B3LYP-D4/C-PCM with no outer waters run on aqueous [SiO(C₆H₄O₂)(OH)₂]²⁻ ion, tetrahedral, singlet, ligand bound by 1 phenolic O; ligand, in any protonation state: catecholate finished: bond length from Si to the ligand's phenolic O = 1.691 Å, bond length from Si to oxo = 1.569 Å, shortest bond length from Si to hydroxide = 1.651 Å, longest bond length from Si to hydroxide = 1.680 Å